Calculated properties

Calculations on selenium at the gallium position (Se_Ga) (3-fold site) in FeGa3 (P42/mnm, No. 136) (substituted fraction x = 1/24) with DFT (PBEsol) (remark: doubtful: the moment doesn't fit the electron count, so bands are partly filled on this k-mesh) yield a total spin magnetic moment of the cell of 0.693 μ_B and a highest spin magnetic moment among all atomic sites of 0.235 μ_B.
Calculations on neutral antisite zinc on the antimony sublattice (Zn_Sb) in Zn3SbI3 (Pm, No. 6) (28 atoms per supercell) with HLE16 yield a highest spin magnetic moment among all atomic sites of 0.105 μ_B.